## intermetallic V8Ru (#139), (101) surface, 11.2 Å film
WC results
theoretical band gap: 0.00 eV

## Ba4La4SbAs3 (#38)
HSEsol results
density of states within about 0.4 eV of the Fermi level: 0.714 states/eV per atom
energy of mixing from BaLaSb and BaLaAs in the I4/mmm structure: 6.442 meV/atom

## TiSn2TaS8 (titanium tin tantalum sulfide) (#10), ultrathin sheet, 3 layers
r²SCAN+D3(BJ)-ATM results
remark: doubtful
work function: 5.82 eV

## Au2Cu2AlIn3Te8 (#5)
DFT (PBEsol) results
volume: 30.3 Å³ per atom

## Zr4In2N (I41/amd), (001) surface, 13.8 Å film
DFT (PBEsol) results
work function: 3.81 eV

## TlNbOBr4 (#5), ultrathin sheet, 1 layer
rVV10 results
cleavage energy: 0.30 J/m²

## In3Ga5As8 (indium gallium arsenide) (#42), Sb incorporated on the As sublattice (Sb_As) (next to 4 Ga), 1 in 16
DFT-LDA results
remark: doubtful: it includes the strain energy of another functional's geometry
substitution energy: 0.42 eV

## Ac2S2Te (P-3m1)
TASK results
theoretical smallest direct gap: 4.030 eV

## intermetallic CuAuSn (#139), Pd incorporated on the Cu sublattice (Pd_Cu), 1 in 10
OFR2 results
remark: doubtful: it includes the strain energy of another functional's geometry
substitution energy: -0.65 eV

## KSnFI2 (P21/m), sheet, 1 layer
rVV10 results
mean electron mass: 0.36 electron masses

## HfZrN2O (#107)
DFT (r2SCAN) results
lattice constant a: 4.001 Å
lattice constant c: 10.96 Å

## InGa7As3Sb5 (#6), S incorporated on the Sb sublattice (S_Sb) (site 5 of 5), 1 in 10
DFT (r2SCAN) results
lattice constant a: 6.968 Å
lattice constant b: 4.248 Å
lattice constant c: 14.56 Å
mean distance from the doped site to its 4 nearest neighbours: 2.559 Å
change in volume per atom: -1.037 %

## VNiGe (P21/m), (001) surface, 6.7 Å film
DFT (PBEsol) results
density of states within about 0.2 eV of the Fermi level: 0.664 states/eV per atom

## Ag2CdGeS4 (#31), Se incorporated on the S sublattice (Se_S) (site 2 of 3), 1 in 16
SevenNet-0 (machine-learned potential) results
substitution energy: 0.11 eV

## Pt5S5Se4Te (#156), neutral Pt-on-Se antisite (Pt_Se) (site 3 of 4), 45-atom cell, from the pure elements
rVV10 results
defect formation energy: 0.84 eV

## intermetallic Y3Ni2Zn (#123), (101) surface, 12.9 Å film
PET-OMat-S (machine-learned potential) results
surface energy: 1.26 J/m²

## Y6Ge2As3Se (P-1), neutral B interstitial, 36-atom cell, from the pure elements
DFT (PBEsol) results
defect formation energy: 0.25 eV

## intermetallic MgZnGa6 (#123), neutral Mg monovacancy (V_Mg), 32-atom cell
DFT (r2SCAN) results
density of states within about 0.4 eV of the Fermi level: 0.353 states/eV per atom

## intermetallic Ag4Zn (#12), Au incorporated on the Ag sublattice (Au_Ag) (next to 8 Ag and 4 Zn), 1 in 28
DFT (r2SCAN) results
lattice constant a: 4.848 Å
lattice constant b: 14.73 Å
lattice constant c: 2.912 Å
mean distance from the doped site to its 12 nearest neighbours: 2.861 Å
change in volume per atom: 0.028 %

## intermetallic SrMg4Zn (#51), Cd incorporated on the Mg sublattice (Cd_Mg) (next to 6 Mg, 4 Sr and 2 Zn), 1 in 16
r²SCAN+SOC results
density of states within about 0.4 eV of the Fermi level: 0.447 states/eV per atom

## intermetallic Pd8CdAu7Bi2 (#8)
DFT (r2SCAN) results
density of states within about 0.4 eV of the Fermi level: 0.378 states/eV per atom
energy of mixing from Pd4Au4Bi and Pd4Cd4Bi in the I4/mmm structure: -16.78 meV/atom

## Hf3Rh2Co (P4/mmm)
MS-B86bl results
remark: doubtful: it includes the strain energy of another functional's geometry
energy of formation: -0.70 eV per atom

## intermetallic Au2AgZn4 (#12)
PET-OMat-S (machine-learned potential) results
volume: 17.3 Å³ per atom

## Hf2Zr3Se7Te3 (Cm), sheet, 2 layers
HSE06+D3(BJ) results
electron affinity: 4.90 eV